- beta-NOTa in P2_1/c, no. 14, C_O, at the allowed chemical potentials that minimize its formation energy: r²SCAN with HSE06 band edges (remark: further charges may be stable) E_f(q = +2, EF = E_VBM) 0.08 eV
- CuAuTeSe3 in P21/m, holes: r²SCAN + SOC (remark: The undoped crystal's own electrons and holes change the coefficient by 10 μV/K or more up to 10¹⁹ per cm³ at 300 K, up to 10²⁰ at 600 K and up to 10²⁰ at 900 K, and the second set's often at heavier doping and lower temperature too. Those values, of which some even have their sign reversed, hang on the gap, and on giving electrons and holes the same relaxation time. r2SCAN usually makes a gap too narrow. HSE06 gives these bands a gap of 0.37 eV) 300 K Seebeck coefficient when doped to 1e+21 carriers per cubic centimeter 45 μV/K
- IrNb14Pt in Cmmm, no. 65: r2SCAN meta-GGA Ir-site Vzz 27.4 ×10²¹ V/m², ηQ(Ir) 0.23, magnitude of the Ir quadrupole coupling constant 540 MHz, highest pure quadrupole resonance frequency of iridium 272 MHz, Pt-site Vzz 21.5 ×10²¹ V/m², ηQ(Pt) 0.43
- K2NiF4 in I4/mmm: GW (G₀W₀@r²SCAN) renormalisation factor Z at the conduction-band minimum 0.73
- wadsleyite (Mg2O4Si) in Imma, no. 74, N_O, Wyck. 8h, x/a = 0, y/b = 0.01, z/c = 0.26, allowed chemical potentials that minimize the defect's E_f: r²SCAN with HSE06 band edges formation energy (EF = Eg/2) 2.27 eV
- Au2CaMg in R-3m, no. 166, recoil-free γ-ray resonance absorption by gold-197: r2SCAN meta-GGA Au quadrupole splitting 1.56 mm/s, Au-site Vzz 14.7 ×10²¹ V/m², ηQ(Au) 0.00
- Ag2AuBaMg4 in R-3m, no. 166, recoil-free γ-ray resonance absorption by gold-197: r2SCAN meta-GGA Au quadrupole splitting 0.83 mm/s, Au-site Vzz 7.80 ×10²¹ V/m², ηQ(Au) 0.00
- BP(110)/Bi2SiO5(110): r²SCAN+rVV10 with HSE06 band edges (remark: this method missed its lab check) conduction band step from Bi2SiO5 to BP -0.36 eV
- β-Ba2O4Ti, C_O, reduced coordinates (0.14, 0.68, 0.64), position 4e: r²SCAN with HSE06 band edges (remark: further charges may be stable) number of unpaired electrons (q = +2) 0.00
- HfSiO4 glass, Ni_Hf, average over sites: HSE06 hybrid DFT (remark: this method failed its lab check; a learned potential made the glass; only 1 of 6 sites gave a value) U_eff (q = -1) 1.32 eV
- ClH2O2Tm in Pnma, no. 62, T = 300 K: r²SCAN+rVV10 heat-capacity-weighted anharmonic phonon linewidth as a percentage of frequency 1.6
- AuBaN in C2/m, no. 12, recoil-free γ-ray resonance absorption by gold-197: r²SCAN+rVV10 Au quadrupole splitting 1.99 mm/s, Au-site Vzz 18.6 ×10²¹ V/m², ηQ(Au) 0.22